Calculated properties

Crystal  Symmetry  System  Functional  Remark  Result
Ca2PdAu  Fm-3m  (110) face, film thickness 5.0 Å  r2SCAN meta-GGA  doubtful  D(E) averaged from about 0.2 eV below to about 0.2 eV above EF 0.438 states/eV per atom
LaIrO4  P21/c  (001) surface, 11.1 Å film  r2SCAN meta-GGA  -  D(E) averaged from about 0.2 eV below to about 0.2 eV above EF 0.534 states/eV per atom
Ba3Au  Cmcm  -  DFT (PBEsol)  -  D(E) averaged from about 0.2 eV below to about 0.2 eV above EF 1.220 states/eV per atom
Cu8Ge  I4/mmm  (100) face, film thickness 3.8 Å  r2SCAN+SOC  doubtful  D(E) averaged from about 0.2 eV below to about 0.2 eV above EF 0.353 states/eV per atom
Pd4Ag  Immm  (110) face, film thickness 9.0 Å  N12  -  D(E) averaged from about 0.2 eV below to about 0.2 eV above EF 1.807 states/eV per atom
Cr3Rh4  C2/m  -  HSE06 hybrid DFT  -  D(E) averaged from about 0.2 eV below to about 0.2 eV above EF 0.739 states/eV per atom
MnAuAg  I4mm  (100) face, film thickness 6.6 Å  HSE06 hybrid DFT  -  D(E) averaged from about 0.2 eV below to about 0.2 eV above EF 0.339 states/eV per atom; degree of spin polarisation around EF -35.79 %; maximum local spin moment 4.561 Bohr magnetons
ScAgSn  P63mc  (10-10) surface, 7.9 Å film  HSE06 hybrid DFT  -  D(E) averaged from about 0.2 eV below to about 0.2 eV above EF 0.384 states/eV per atom